amorphous HfO₂ with 6.7 × 10¹⁴ F atoms/cm², reaction MoOCl4 → MoOCl3* + Cl* (with one of the surface's O pulled off it and onto the Mo in the product's settled form), 1.19 nm² supercell by HSE06-D3(BJ)//r2SCAN+rVV10 (remark: r2SCAN+rVV10 missed its lab check on barriers; a lower path may exist; an unconfirmed saddle; one patch of a glass that a learned potential made; the slab has a lower form) → ETS − EIS, with the adsorbed state as initial state (IS) 0.98 eV, ETS − E(separated reactants) -0.80 eV
Si₀.₅Ge₀.₅(100)-2×1 surface with one chlorine atom bonded to each end of every dimer, reaction Cl* + Si3H8 → SiH3* + SiH2(SiH3)Cl, 1.22 nm² supercell by ωB97M-V//r2SCAN+rVV10 (remark: r2SCAN+rVV10 missed its lab check on barriers; a lower path may exist; one random arrangement of the alloy) → ETS − EIS, with the adsorbed state as initial state (IS) 2.00 eV, ETS − E(separated reactants) 1.61 eV
pristine (100) surface of TiN, reaction [C12H28NSi]* + Ru(EtCp)2 → EtCp* + [C12H28NSi]Ru(EtCp)* (Ru(EtCp)2 = bis(ethylcyclopentadienyl)ruthenium) at a full inhibitor layer of (dimethylamino)dimethyl(octyl)silane (bound by SiMe2(nOct)(NMe2) → SiC12H28N* + ½ H2; 1.1 per nm²), 1.78 nm² supercell by optB88-vdW//r2SCAN+rVV10 (remark: not checked against measurements; from a constrained structure, not a true saddle; its electronic state is in doubt) → ETS − EIS, with the adsorbed state as initial state (IS) 5.31 eV
silicon (100)-(2×1) surface in which every dimer carries one NH₂ group and one hydrogen atom (NH₂ always on the same side of the row), reaction Si-H* + Ru(tmm)(CO)3 → Si-Ru(CO)3(tmm·H)* (Ru(tmm)(CO)3 = tricarbonyl(trimethylenemethane)ruthenium), 1.18 nm² supercell by HSE06-D3(BJ)//r2SCAN+rVV10 (remark: r2SCAN+rVV10 missed its lab check on barriers; from a constrained structure, not a true saddle) → ETS − EIS, with the adsorbed state as initial state (IS) 1.77 eV, ETS − E(separated reactants) 1.18 eV
bare copper(111), reaction Mo(C6H6)2 → Mo(C6H6)* + C6H6*, 0.88 nm² supercell by rev-vdW-DF2//r2SCAN+rVV10 (remark: r2SCAN+rVV10 missed its lab check on barriers; a lower path may exist; crowded by its periodic images) → ETS − EIS, with the adsorbed state as initial state (IS) 1.83 eV
bare platinum(111), reaction Ru(cymene)(chd) → C16H21Ru* + H* (by C-H scission; Ru(cymene)(chd) = (1,3-cyclohexadiene)(p-cymene)ruthenium), 1.07 nm² supercell by RPBE//r2SCAN+rVV10 (remark: r2SCAN+rVV10 missed its lab check on barriers; a higher saddle may lie on the way; crowded by its periodic images; its electronic state is in doubt; the adsorbed molecule has a nearly broken bond) → ETS − EIS, with the adsorbed state as initial state (IS) 0.85 eV
amorphous MoO3 with 4.1 OH per nm² (a model of molybdenum's native oxide), carrying the product of Ru(PhEt)(Et-chd) → Ru(PhEt)* + Et-chd, reaction Ru(PhEt)* + H2 → RuH(PhEt·H)*, 1.46 nm² supercell by rev-vdW-DF2//r2SCAN+rVV10 (remark: not checked against measurements; a lower path may exist; a structure isn't fully relaxed; an approximate top, which may be no true saddle; includes a rearrangement of the surface; its electronic state is in doubt; one patch of a glass that a learned potential made; the precursor's own reaction is doubtful) → ETS − EIS, with the adsorbed state as initial state (IS) 1.12 eV
bare ruthenium(0001), reaction C4H7O2* + H2O → nPrCOOH + OH* at a full inhibitor layer of butanoic acid (bound by nPrCOOH → C4H7O2* + ½ H2; 6.3 per nm²), 1.57 nm² supercell by rev-vdW-DF2//r2SCAN+rVV10 (remark: r2SCAN+rVV10 missed its lab check on layers' densities and losses; includes a rearrangement of the surface; the saddle may be that of another motion) → ETS − EIS, with the adsorbed state as initial state (IS) 1.13 eV
amorphous RuO₂ film on Ru(0001) bearing 3.8 OH/nm² (model of the native oxide on Ru), reaction Ru(acac)3 → C15H20O6Ru* + H* (by C-H scission; Ru(acac)3 = tris(acetylacetonato)ruthenium), 1.57 nm² supercell by RPBE//r2SCAN+rVV10 (remark: r2SCAN+rVV10 missed its lab check on barriers; its electronic state is in doubt; one patch of a glass that a learned potential made) → ETS − EIS, with the adsorbed state as initial state (IS) 0.69 eV, ETS − E(separated reactants) 1.53 eV
amorphous SiO₂ with 4.1 × 10¹⁴ F atoms/cm², reaction Ru(PhEt)(Et-chd) → Ru(PhEt)* + Et-chd (Ru(PhEt)(Et-chd) = (1-ethyl-1,4-cyclohexadiene)(ethylbenzene)ruthenium), 1.45 nm² supercell by optB88-vdW//r2SCAN+rVV10 (remark: r2SCAN+rVV10 missed its lab check on barriers; a higher saddle may lie on the way; a lower path may exist; a structure isn't fully relaxed; an unconfirmed saddle; crowded by its periodic images; one patch of a glass that a learned potential made; the slab has a lower form) → ETS − EIS, with the adsorbed state as initial state (IS) 2.03 eV
Cu2O(100) with 5.6 bridging OH per nm² (a model of copper's native oxide), reaction O-H* + hexyne → O-(hexyne·H)* (with one of the surface's O pulled off it and onto the C; hexyne = 3-hexyne), 1.43 nm² cell by HSE06-D3(BJ)//r2SCAN+rVV10 (remark: r2SCAN+rVV10 missed its lab check on barriers; a lower path may exist) → ETS − EIS, with the adsorbed state as initial state (IS) 1.98 eV, ETS − E(separated reactants) 1.14 eV
a-Si₃N₄ slab terminated by NH₂ (4.3 nm⁻²) and NH (4.3 nm⁻²), reaction C8H18O3P* + H* → C8H18 + HO3P* at a full inhibitor layer of octylphosphonic acid (bound by OctPO3H2 + NH2* → PC8H18O3* + NH3; 4.3 per nm²), 1.16 nm² supercell by r2SCAN+rVV10 (remark: this method missed its lab check on layers' densities and losses; its edge-sharing tetrahedra may be unusually reactive; one patch of a glass that a learned potential made; the slab has a lower form) → activation energy barrier 2.90 eV
bare tungsten(110), reaction C8H20NSi* → CH2* + C7H18NSi* at a full inhibitor layer of butyl(dimethylamino)dimethylsilane (bound by SiMe2(nBu)(NMe2) → SiC8H20N* + ½ H2; 2.0 per nm²), 1.48 nm² supercell by RPBE//r2SCAN+rVV10 (remark: r2SCAN+rVV10 missed its lab check on layers' densities and losses) → activation energy barrier 0.25 eV
hydroxylated monoclinic ZrO2(-111), with 4.5 bridging OH per nm², reaction O-H* + Ru(cymene)(chd) → O-Ru(chd)(cymene·H)* (Ru(cymene)(chd) = (1,3-cyclohexadiene)(p-cymene)ruthenium), 1.33 nm² cell by ωB97M-V//r2SCAN+rVV10 (remark: r2SCAN+rVV10 missed its lab check on barriers; a lower path may exist) → ETS − EIS, with the adsorbed state as initial state (IS) 2.02 eV, ETS − E(separated reactants) 0.67 eV
bare molybdenum(110), reaction MoCl5 → MoCl5* (between the inhibitors) at a full inhibitor layer of hexanethiol (bound by HexSH → C6H13S* + ½ H2; 5.9 per nm²), less one molecule per cell,, 1.54 nm² supercell by optB88-vdW//r2SCAN+rVV10 (remark: not checked against measurements; the adsorbed precursor is ionized, so this holds only at about one per cell; the inhibitors move aside, over an unknown barrier; the reference layer relaxed to a lower form; the top may be a constrained point on the way into the layer) → ETS − EIS, with the adsorbed state as initial state (IS) 0.66 eV
bare c-TaN(100) (distorted), reaction HfCp(OMe)3 → C8H13HfO3* + H* (by C-H scission, on the surface's metal atoms; HfCp(OMe)3 = (cyclopentadienyl)trimethoxohafnium), 1.54 nm² supercell by rev-vdW-DF2//r2SCAN+rVV10 (remark: r2SCAN+rVV10 missed its lab check on barriers; a structure isn't fully relaxed; its electronic state is in doubt; the ideal slab's distortion is peculiar to this cell) → ETS − EIS, with the adsorbed state as initial state (IS) 1.29 eV, ETS − E(separated reactants) -2.63 eV